DFT (r2SCAN) run on hexagonal TiMo2GaC2 (P6_3/mmc) finished: resistivity–mean free path product along the worst axis = 41.9 ×10⁻¹⁶ Ω m²
DFT (r2SCAN) run on orthorhombic Nb5W (Cmmm) finished: resistivity–mean free path product along the worst axis = 6.01 ×10⁻¹⁶ Ω m²
DFT (r2SCAN) run on LaAu2GaAl (P4/nmm) finished: resistivity–mean free path product along the worst axis = 24.8 ×10⁻¹⁶ Ω m²
DFT (r2SCAN) run on orthorhombic Ir6ZnGa5 (Immm) finished: resistivity–mean free path product along the worst axis = 22.0 ×10⁻¹⁶ Ω m²
DFT (r2SCAN) run on YMnPdSi2 (I-4m2) finished: resistivity–mean free path product along the worst axis = 36.2 ×10⁻¹⁶ Ω m²
DFT (r2SCAN) run on tetragonal Ca2NiAu3Al4 (P-4m2) finished: resistivity–mean free path product along the worst axis = 42.4 ×10⁻¹⁶ Ω m²
DFT (r2SCAN) run on hcp Ru (P63/mmc) finished: resistivity–mean free path product along the worst axis = 5.09 ×10⁻¹⁶ Ω m²
DFT (r2SCAN) run on TiNi3-type ThPd3 (P6_3/mmc) finished: resistivity–mean free path product along the worst axis = 34.3 ×10⁻¹⁶ Ω m²
DFT (r2SCAN) run on orthorhombic Mg3CuAu2 (Cmmm) finished: resistivity–mean free path product along the worst axis = 10.3 ×10⁻¹⁶ Ω m²
DFT (r2SCAN) run on tetragonal Sc6ZrSn (P4/mmm) finished: resistivity–mean free path product along the worst axis = 42.6 ×10⁻¹⁶ Ω m²
DFT (r2SCAN) run on La5Ir2Ge (I4/mcm) finished: resistivity–mean free path product along the worst axis = 38.2 ×10⁻¹⁶ Ω m²
DFT (r2SCAN) run on orthorhombic SrFe2Si2 (Fddd) finished: resistivity–mean free path product along the worst axis = 95.3 ×10⁻¹⁶ Ω m²